{"compound": "BaSrTaMoO6", "space_group": "P63/mmc", "method": "r²SCAN", "theoretical band gap [eV]": 0.71}
{"compound": "EuPdO2", "space_group": "P4/mmm", "method": "r²SCAN", "atomic volume [Å³/atom]": 13.7}
{"compound": "RbIn(CO3)2", "space_group": "R-3m", "method": "r²SCAN+rVV10", "formation energy [eV atom⁻¹]": -1.74}
{"compound": "VTcF6", "space_group": "R-3", "system": "element: V", "method": "r²SCAN+U+V (U and V by linear response)", "maximum local magnetic moment (r2SCAN+U+V) [Bohr magnetons]": 2.26}
{"compound": "Pr2O2Te", "space_group": "I4/mmm", "method": "r²SCAN+rVV10", "rigidity modulus [GPa]": 40, "modulus of elasticity [GPa]": 102}
{"compound": "Ca3La2Os", "space_group": "P4/mmm", "method": "r²SCAN", "atomic volume [Å³/atom]": 35.7}
{"compound": "AuAsF8", "space_group": "P-1", "method": "r²SCAN+D4", "theoretical smallest direct band-gap energy Eg,dir [eV]": 2.23}
{"compound": "Zr3Fe", "space_group": "C2/m", "method": "r²SCAN", "net magnetic moment μ [μB per atom]": 0.00}
{"compound": "MoTcF7", "space_group": "Cmmm", "method": "r²SCAN+U", "highest magnetic moment on any atom [Bohr magnetons]": 1.55, "magnetic polarization J [T]": 0.00, "min(E_non-FM) − EFM [meV per magnetic atom]": -94}
{"compound": "BaSrTiO4", "space_group": "Cmcm", "method": "r²SCAN", "net magnetic moment μ [μB per atom]": 0.00}
{"compound": "Np2Ni2Sn", "space_group": "P4/mbm", "method": "r²SCAN", "volumetric mass density [g cm⁻³]": 11.70, "energy relative to competing phases [meV/atom]": -5, "cohesive energy [eV atom⁻¹]": 4.67, "density of states at the Fermi energy [per eV per atom]": 0.79}
{"compound": "KSbF6", "space_group": "Cmcm", "method": "PBE", "volumetric mass density [g cm⁻³]": 2.08, "cohesive energy [eV atom⁻¹]": 3.85, "observed": "KSbF6 (cubic, Ia-3): density = 3.457 g/cm³"}
{"compound": "KPdAlCl6", "space_group": "P21/m", "method": "r²SCAN", "formation energy [eV atom⁻¹]": -1.54}
{"compound": "lithium iron arsenate (LiFeAsO4)", "space_group": "Imma", "method": "r²SCAN+U", "net magnetic moment μ [μB per atom]": 0.00}
{"compound": "FeAs", "space_group": "P63/mmc", "method": "r²SCAN", "volumetric mass density [g cm⁻³]": 7.21, "energy relative to competing phases [meV/atom]": 50, "cohesive energy [eV atom⁻¹]": 3.82, "density of states at the Fermi energy [per eV per atom]": 0.73, "observed": "FeAs (Pnma): density = 7.83 g/cm³ (298 K)"}
{"compound": "tantalum oxytrifluoride (TaOF3)", "space_group": "R3m", "method": "r²SCAN+rVV10", "net magnetic moment μ [μB per atom]": 0.00}